First-principles data

When RbBaHgSb in P4/nmm (donors: 5, acceptors: 5, bias: 0.3) is calculated with Kwant, on bands from HSE06 with spin-orbit coupling, the tunnelling current at a reverse bias of 0.3 V is 2.3 log₁₀ of A/cm².